Q: What does r2SCAN give for migration of the Si interstitial in VN (space group P-6m2, No. 187) (remark: not checked against measurements)?
A: The migration energy for three-dimensional diffusion is 2.54 eV and the dissolution energy of Si at the rate-limiting saddle point (reference: bulk silicon) is 10.70 eV.

Task: estimate the r2SCAN result for vacancy-mediated migration of Co in ZrSi2 (space group Cmcm, No. 63) (on Zr's site, paired with a vacancy of Zr, axes c < a < b) (remark: not checked against measurements; activation energies built on it missed their lab check).
Answer: Em along [100] 3.51 eV, upper bound on Em for in-plane migration in (010) 3.67 eV, Em (3D), upper bound 5.22 eV and highest transition-state energy among the impurity hops, referenced to the ground-state impurity–vacancy complex 2.45 eV

Task: estimate the r2SCAN result for migration of the C interstitial in rhombohedral perovskite LaAlO3 (path: the lowest for long-range travel, charge -2) (remark: not checked against measurements).
Answer: migration barrier 2.11 eV

Task: estimate the r2SCAN result for vacancy-assisted diffusion of substitutional Ca on Al sites in theta-Al2O3 (path: the lowest for long-range travel along one line, charge -4) (remark: depends on the cell's size; not checked against measurements).
Answer: migration barrier 3.01 eV

Q: What does r2SCAN give for vacancy-mediated migration of Al in TiSi (space group Pnma, No. 62) (on Si's site, paired with a vacancy of Si, axes b < c < a) (remark: not checked against measurements; activation energies built on it missed their lab check)?
A: The Em along [100] is 3.07 eV, the Em (3D), upper bound is 3.15 eV and the highest transition-state energy among the impurity hops, referenced to the ground-state impurity–vacancy complex is 3.07 eV.

Q: What does r2SCAN give for vacancy-mediated migration of Li in RuTi (space group Pm-3m, No. 221) (on Ti's site, paired with a vacancy of Ti) (remark: not checked against measurements; an upper bound; activation energies built on it missed their lab check)?
A: The migration energy for three-dimensional diffusion is 2.67 eV and the highest transition-state energy among the impurity hops, referenced to the ground-state impurity–vacancy complex is 1.45 eV.

Task: estimate the RPBE on r2SCAN geometries result for migration of the vanadium interstitial in NiSi2 (space group Fm-3m, No. 225) (remark: not checked against measurements; a lower path may be missing).
Answer: migration energy for three-dimensional diffusion 4.94 eV and dissolution energy of V at the rate-limiting saddle point (reference: bulk vanadium) 4.44 eV

Q: What does r2SCAN give for vacancy-mediated migration of K in Ti2AlC (space group P63/mmc, No. 194) (on Al's site, paired with a vacancy of Al) (remark: not checked against measurements; a structure wasn't relaxed in its final electronic state; activation energies built on it missed their lab check)?
A: The activation energy for migration within the (001) plane is 0.85 eV and the highest transition-state energy among the impurity hops, referenced to the ground-state impurity–vacancy complex is 0.12 eV.

Task: estimate the optB86b-vdW on r2SCAN geometries result for Ga migration by the interstitial mechanism in NbSi2 (space group P6222) (remark: not checked against measurements).
Answer: Em along [001] 0.61 eV, migration energy for three-dimensional diffusion 0.64 eV and dissolution energy of Ga at the rate-limiting saddle point (reference: bulk gallium) 4.08 eV

Q: What does optB86b-vdW on r2SCAN geometries give for migration of the Ag interstitial in RhSi (space group Pnma, No. 62) (axes b < a < c) (remark: not checked against measurements)?
A: The Em along [010] is 0.82 eV, the activation energy for migration within the (100) plane is 1.45 eV, the migration energy for three-dimensional diffusion is 1.65 eV, the dissolution energy of Ag at the rate-limiting saddle point (reference: bulk silver) is 4.64 eV, the energy of the true interstitial relative to the lowest-energy configuration, in which it occupies a host site is 0.82 eV and the direct interstitial hopping barrier (no intermediate substitutional configuration) is 1.85 eV.

Q: What does PBEsol on r2SCAN geometries give for In migration by the vacancy mechanism in RhAl (space group Pm-3m) (on Al's site, paired with a vacancy of Al) (remark: not checked against measurements; activation energies built on it missed their lab check)?
A: The migration energy for three-dimensional diffusion is 2.19 eV and the highest transition-state energy among the impurity hops, referenced to the ground-state impurity–vacancy complex is 2.19 eV.

Q: What does optB86b-vdW on r2SCAN geometries give for migration of the Fe interstitial in TaB2 (space group P6/mmm, No. 191) (remark: not checked against measurements)?
A: The activation energy for migration within the (001) plane is 2.79 eV, the Em (3D), upper bound is 3.13 eV, the dissolution energy of Fe at the rate-limiting saddle point (reference: bulk iron) is 7.04 eV, the energy of the true interstitial relative to the lowest-energy configuration, in which it occupies a host site is 2.59 eV and the direct interstitial hopping barrier (no intermediate substitutional configuration) is 0.20 eV.

Q: What does PBEsol give for migration of the Au interstitial in B3 AlAs (path: the lowest for long-range travel, charge +1) (remark: not checked against measurements)?
A: The migration barrier is 0.12 eV.

Q: What does optB86b-vdW on r2SCAN geometries give for migration of the Cd interstitial in WC (space group P-6m2, No. 187) (remark: not checked against measurements)?
A: The activation energy for migration within the (001) plane is 1.52 eV, the Em (3D), upper bound is 4.23 eV, the dissolution energy of Cd at the rate-limiting saddle point (reference: bulk cadmium) is 15.72 eV, the energy of the true interstitial relative to the lowest-energy configuration, in which it occupies a host site is 0.63 eV and the direct interstitial hopping barrier (no intermediate substitutional configuration) is 3.89 eV.

Task: estimate the r2SCAN result for migration of the Si interstitial in TiTaN2 (space group I41/amd, No. 141) (an ordered alloy) (remark: not checked against measurements; sensitive to the numerical settings).
Answer: Em along [100] 1.51 eV, migration energy for three-dimensional diffusion 1.80 eV, dissolution energy of Si at the rate-limiting saddle point (reference: bulk silicon) 9.43 eV and direct interstitial hopping barrier (no intermediate substitutional configuration) 1.17 eV

Task: estimate the r2SCAN result for diffusion of the pair of substitutional Zn and a vacancy on Si sites along the coincidence interface of tetragonal MoSi2(110) with Ti-terminated TiN(111) (matched at 4:9 surface cells, rotated by 0.1°, TiN strained by 0.9% and 0.6%) (remark: this method missed its lab check; an idealized interface).
Answer: Em along [-111] 2.00 eV, in-plane diffusion barrier ⊥ [-111] 2.00 eV and lowest-direction migration energy relative to bulk 1.36 eV

Task: estimate the r2SCAN result for Ni migration by the interstitial mechanism in Pd2Si (space group P-62m) (remark: not checked against measurements; the whole cell distorts, so it may depend on the cell's size).
Answer: activation energy for migration within the (001) plane 1.75 eV, migration energy for three-dimensional diffusion 2.81 eV and dissolution energy of Ni at the rate-limiting saddle point (reference: bulk nickel) 2.20 eV

Q: What does r2SCAN give for diffusion of the interstitial O along the coincidence interface of tetragonal WSi2(110) with Si-terminated 3C-SiC(111) (matched at 4:9 surface cells, rotated by 0.2°, SiC strained by -1.7% and -2.5%) (remark: this method missed its lab check; an idealized interface)?
A: The Em along [-111] is 2.25 eV, the in-plane diffusion barrier ⊥ [-111] is 2.25 eV, the lowest-direction migration energy relative to bulk is 1.30 eV and the migration barrier in the easiest direction minus the bulk's, plus the segregation energy is -3.42 eV.

Task: estimate the PBEsol on r2SCAN geometries result for Os migration by the vacancy mechanism in Ti2CN (space group I41/amd) (an ordered alloy, on Ti's site, paired with a vacancy of Ti) (remark: not checked against measurements; activation energies built on it missed their lab check).
Answer: Em along [100] 4.37 eV, Em (3D), upper bound 4.51 eV and highest transition-state energy among the impurity hops, referenced to the ground-state impurity–vacancy complex 3.92 eV

Q: What does RPBE on r2SCAN geometries give for migration of the Cu interstitial in TaN (space group P-62m, No. 189) (remark: not checked against measurements)?
A: The Em along [001] is 2.22 eV, the migration energy for three-dimensional diffusion is 2.67 eV, the energy of the true interstitial relative to the lowest-energy configuration, in which it occupies a host site is 0.71 eV and the direct interstitial hopping barrier (no intermediate substitutional configuration) is 1.51 eV.

Q: What does PBEsol on r2SCAN geometries give for Ga migration by the vacancy mechanism in Ni2Si (space group Pnma) (on Ni's site, paired with a vacancy of Ni, axes b < a < c) (remark: not checked against measurements; activation energies built on it missed their lab check)?
A: The Em along [010] is 1.33 eV, the Em (3D), upper bound is 1.50 eV and the highest transition-state energy among the impurity hops, referenced to the ground-state impurity–vacancy complex is 1.20 eV.

Q: What does r2SCAN give for vacancy-mediated migration of Hf in TiSi2 (space group Cmcm, No. 63) (on Ti's site, paired with a vacancy of Ti, axes a < c < b) (remark: not checked against measurements; activation energies built on it missed their lab check)?
A: The Em along [001] is 5.66 eV, the upper bound on Em for in-plane migration in (010) is 6.28 eV and the highest transition-state energy among the impurity hops, referenced to the ground-state impurity–vacancy complex is 5.66 eV.

Q: What does PBEsol on r2SCAN geometries give for vacancy-mediated migration of Ag in Ti2AlN (space group P63/mmc, No. 194) (on Al's site, paired with a vacancy of Al) (remark: not checked against measurements; activation energies built on it missed their lab check)?
A: The activation energy for migration within the (001) plane is 0.77 eV and the highest transition-state energy among the impurity hops, referenced to the ground-state impurity–vacancy complex is 0.67 eV.

Task: estimate the RPBE result for diffusion of the pair of substitutional Al and a vacancy on Ti sites along the Σ11 (113)[1-10] symmetric tilt grain boundary in rock-salt TiN (remark: not checked against measurements; not relaxed in its magnetic state).
Answer: Em along [1-10] 2.48 eV, lowest-direction migration energy relative to bulk -1.00 eV and migration barrier in the easiest direction minus the bulk's, plus the segregation energy -1.80 eV

Task: estimate the r2SCAN result for migration of the Pt interstitial in zincite (ZnO) (path: the lowest for long-range travel within one plane, charge 0) (remark: not checked against measurements).
Answer: migration barrier 1.30 eV

Task: estimate the RPBE on r2SCAN geometries result for vacancy-mediated migration of Be in NbN (space group P-6m2, No. 187) (on N's site, paired with a vacancy of N) (remark: not checked against measurements; activation energies built on it missed their lab check).
Answer: activation energy for migration within the (001) plane 2.91 eV, Em (3D), upper bound 5.18 eV and highest transition-state energy among the impurity hops, referenced to the ground-state impurity–vacancy complex 0.60 eV

Q: What does RPBE give for the W vacancy on the Si/W-terminated (103) surface of C11b WSi2 (ideal cut) (remark: the same calculation in r2SCAN missed its lab check on pure metals' adatoms; a lower path may exist; may not be converged with the cell's size; uses lower magnetic states in which it wasn't relaxed; this ideal face wouldn't be stable in equilibrium)?
A: The migration barrier parallel to [010] is 2.75 eV.

Task: estimate the PBEsol on r2SCAN geometries result for migration of the Li interstitial in NbB2 (space group P6/mmm, No. 191) (remark: not checked against measurements).
Answer: activation energy for migration within the (001) plane 0.23 eV, migration energy for three-dimensional diffusion 1.31 eV, dissolution energy of Li at the rate-limiting saddle point (reference: bulk lithium) 6.60 eV, energy of the true interstitial relative to the lowest-energy configuration, in which it occupies a host site 0.00 eV and direct interstitial hopping barrier (no intermediate substitutional configuration) 0.24 eV

Task: estimate the RPBE result for diffusion of the interstitial H along the coincidence interface of C54 TiSi2(001) with Si-terminated 3C-SiC(111) (matched at 3:7 surface cells, rotated by 10.7°, SiC strained by 1.6% and 1%, with a the shortest axis and c the longest) (remark: the same calculation in r2SCAN missed its lab check; an idealized interface).
Answer: Em along [110] 0.75 eV, in-plane diffusion barrier ⊥ [110] 0.75 eV, lowest-direction migration energy relative to bulk 0.37 eV and migration barrier in the easiest direction minus the bulk's, plus the segregation energy 0.06 eV

Task: estimate the RPBE result for diffusion of the pair of substitutional Sn and a vacancy on Si sites along the (112)[1-10] symmetric tilt grain boundary in C11b MoSi2 (remark: not checked against measurements).
Answer: Em along [1-10] 2.62 eV, Em along [11-1] 3.82 eV, lowest-direction migration energy relative to bulk 1.82 eV and migration barrier in the easiest direction minus the bulk's, plus the segregation energy -1.18 eV

Task: estimate the RPBE on r2SCAN geometries result for vacancy-mediated migration of Ga in Ta2C (space group P-3m1, No. 164) (on Ta's site, paired with a vacancy of Ta) (remark: not checked against measurements; activation energies built on it missed their lab check).
Answer: activation energy for migration within the (001) plane 3.52 eV, Em (3D), upper bound 5.26 eV and highest transition-state energy among the impurity hops, referenced to the ground-state impurity–vacancy complex 3.52 eV

Task: estimate the RPBE result for diffusion of the pair of substitutional As and a vacancy on Si sites along the (110) twin boundary in MnP-type NiSi (remark: not checked against measurements).
Answer: Em along [001] 1.80 eV, Em along [1-10] 1.80 eV, lowest-direction migration energy relative to bulk 0.41 eV and migration barrier in the easiest direction minus the bulk's, plus the segregation energy -0.28 eV